DFT results

MgCd4S3Te2 (R3m, No. 160) ([0001] axis strained uniaxially by -3%) was studied in hybrid DFT (HSE06), where its average volume per atom equals 28.5 Å^3/atom.
Within hybrid DFT (HSE06), InSnCrH6 (P-6m2, No. 187) is found to have a calculated band gap of 0.00 eV.
SnGe2Si2 (Imm2, No. 44) ([100] axis strained uniaxially by +3%) was studied in GFN1-xTB (tight binding), where its energy relative to the unstrained structure equals 5.418 meV atom⁻¹ and its uniaxial stress (tension positive) equals 2.213 GPa.
V2CrS4Se2 (P3m1, No. 156) (biaxial ε∥ = +2.25%, (0001) plane) was studied in hybrid DFT (HSE06) (remark: doubtful: the cells may be in different spin or electronic states, so their differences needn't come from the stated change), where its net spin moment equals 0.22 μ_B/atom.
Within DFT (r2SCAN), InHOSe (P2_1/m, No. 11) is found to have a theoretical density of 5.111 g/cc, a nearest-neighbor distance averaged over all atoms of 1.640 Å, a length of lattice vector a of 6.066 Å, a lattice parameter b of 3.797 Å, a c lattice constant of 6.359 Å and a β (conventional cell) of 110.7 °.
Within DFT (r2SCAN), Pb4CdTe5 (Immm) is found to have an electron band mass of 0.17 m₀.
Fe3Co3Pd4 (P3m1, No. 156) was studied in DFT (PBEsol), where its D(E) averaged from about 0.2 eV below to about 0.2 eV above EF equals 1.045 states/eV per atom, its spin polarization ratio near the Fermi energy equals -52.95 % and its maximum spin magnetic moment on a single atom equals 2.800 μ_B.
Within SevenNet-l3i5 (machine-learned potential), TaCo2Ni (I-4m2, No. 119) (shear strain of +3% between the [100] and [001] directions) is found to have an energy relative to the unstrained structure of 2.842 meV atom⁻¹ and a τ of 2.484 GPa.
Ir3Cu7 (Cm, No. 8) was studied in DFT (r2SCAN), where its D(E) averaged from about 0.2 eV below to about 0.2 eV above EF equals 0.645 states/eV per atom.
FeCo4AgGa2 (P4/mmm, No. 123) was studied in DFT (r2SCAN) (remark: doubtful: it includes the strain energy of another functional's geometry), where its ΔEf equals 0.00 eV atom⁻¹.
InAl3P3Sb (Pmm2) (+2% uniaxial strain along [001], other dimensions held) was studied in MACE-MPA-0 (machine-learned potential), where its energy relative to the unstrained structure equals 3.078 meV atom⁻¹ and its uniaxial stress (tension positive) equals 2.027 GPa.
CsErO2 (R-3m) was studied in TASK, where its maximum spin magnetic moment on a single atom equals 2.831 μ_B.